Calculated properties

A neutral germanium interstitial (Ge_i) in CaGe2P2 (R-3m) (35-atom supercell, elemental reference states) was studied in r2SCAN+rVV10, where its defect formation energy equals 3.64 eV.
Cd substituting for Al in InAl2 (P-3m1) (1 in 18) was studied in SCAN, where its average DOS within approximately ±0.4 eV of the Fermi level equals 0.393 states/eV per atom.
Cs2NbClI5 (I4mm) was studied in HSE06, where its average DOS within approximately ±0.4 eV of the Fermi level equals 0.336 states/eV per atom.
The (10-11) surface of Li6UO6 (R-3m) (15.5 Å film) was studied in r2SCAN, where its surface energy equals 0.52 J m⁻².
Within PBEsol, Zr2Ti4NbN7 (R-3m) is found to have a bulk elastic modulus of 291 GPa.
Within r2SCAN, a lead-for-gallium substitution (Pb_Ga) (next to 4 P) in Ga3Al4P6As (R3m) (substituted fraction x = 1/9) (remark: doubtful) is found to have a total spin magnetic moment of the cell of 0.250 Bohr magnetons and a largest local spin magnetic moment μ_spin of 0.032 Bohr magnetons.
Within r2SCAN, Zr7TaC4N4 (Pm) is found to have a lattice parameter a of 7.797 Å, a unit cell dimension b of 3.214 Å and a unit-cell edge length c of 7.864 Å.
Within HSEsol+SOC, a (1 0 0)-oriented Sr2SnSb2 surface (P4/mbm) (film thickness 12.3 Å) (remark: doubtful) is found to have an average DOS within approximately ±0.2 eV of the Fermi level of 0.184 states/eV per atom.
Within PBEsol, a (1 1 0)-oriented RhCo2Ni surface (P4mm) (film thickness 3.6 Å) is found to have a calculated band gap of 0.00 eV.
Within SOGGA, neutral interstitial copper (Cu_i) in Ag2AuGaF6 (C2/m) (30-site supercell) is found to have a total spin magnetic moment of the cell of 1 Bohr magnetons and a largest local spin magnetic moment μ_spin of 0.384 Bohr magnetons.
Within HSE06, a vanadium-for-zinc substitution (site 2 of 4) in 8H-ZnS (P63mc) (substituted fraction x = 1/24) is found to have a calculated HOMO-LUMO gap of 1.511 eV, a total spin magnetic moment of the cell of 3 Bohr magnetons and a largest local spin magnetic moment μ_spin of 2.539 Bohr magnetons.
Within EAM (force field), Pd2Cu5 (C2/m) is found to have a mean atomic volume of 12.8 A^3/atom.